Calculated properties

r2SCAN+SOC predicts that the (110) surface plane of Pt4Sn intermetallic (No. 87) (film thickness 8.9 Å) (remark: doubtful: it includes the strain energy of another functional's geometry) has a surface energy of 1.77 J/m2.
MACE-MPA-0 (machine-learned potential) predicts that Co3Pt2Cu7 intermetallic (No. 10) has a bulk modulus of 161 GPa.
PBEsol gives the (010) surface plane of ScNb2B4 (scandium niobium boride) (No. 71) (film thickness 6.7 Å) a computed band gap of 0.00 eV.
r2SCAN gives neutral Sc_Ba (site 2 of 2) in Ba3ScFe2O9 (barium scandium iron oxide) (No. 164) (periodic cell with 30 atoms) a density of states within about 0.4 eV of the Fermi level of 0.110 states/eV per atom, a net spin moment of the cell of 15 μB and a largest spin moment on one atom of 3.877 μB.
r2SCAN gives Ga2Al2PAs3 (Fmm2) a lattice constant a of 7.951 Å, a lattice constant b of 7.952 Å and a lattice constant c of 11.23 Å.
r2SCAN predicts that Co substituting for Rh in Ca2LaRh (Cmcm) (1 in 6) has a lattice constant a of 3.927 Å, a lattice constant b of 13.08 Å, a lattice constant c of 9.902 Å, a mean distance from the doped site to its 2 nearest neighbours of 2.422 Å and a change in volume per atom of -0.502 %.
r2SCAN+rVV10 gives a sheet of GeSeTe (P3m1) (1 layer) (remark: doubtful: it includes the strain energy of another functional's geometry) a formation energy of 0.07 eV/atom.
PBEsol predicts that Ti_Ga in Ga2Se2Te (No. 109) (sublattice concentration 1/16) has a net spin moment of the cell of 1 μB and a largest spin moment on one atom of 0.715 μB.